r2SCAN predicts that Sn2C3 (space group R-3m) (remark: doubtful: it includes the strain energy of another functional's geometry) has a heat of formation of 1.1 eV/atom. HSE06@PBE gives monoclinic Ga4Al4As7Sb (space group Pm) (-1% uniaxial deformation along [001]) a calculated lowest direct bandgap of 1.201 eV. r2SCAN+rVV10 gives tetragonal MnRu2Al (space group I4/mmm) (-2% (001) biaxial strain) a calculated band gap E_g of 0.0 eV. PBEsol gives InWO3 (space group Pm-3m) (+1.5% uniaxial strain along [001], other dimensions held) an E_strain of 3.309 meV atom⁻¹ and an applied uniaxial stress (σ > 0 for tension) of 5.467 GPa. PBE predicts that L12 PtNi3 has a lowest optical phonon frequency at Γ (imaginary shown as negative) of 150.3 cm-1. r2SCAN+rVV10 predicts that cubic HfOS (space group P213) has a direction-averaged hole mass m_h (harmonic mean) of 0.607 m0. LDA gives trigonal TiAsCl (space group P3m1) (+1% biaxial strain in (0001), no Poisson relaxation) an E_strain of 1.739 meV atom⁻¹ and a direction-averaged in-plane stress σ_ip (positive for tension) of 1.394 GPa. revTPSS gives tetragonal ZrAl (space group P4/mmm) (-1.6% uniaxial deformation along [001]) a N(E) within ~0.2 eV of E_F of 0.746 states/eV per atom, a ⟨v_F⟩ of 4.860 10⁵ m/s, an E_strain of 1.693 meV atom⁻¹ and an applied uniaxial stress (σ > 0 for tension) of -1.889 GPa.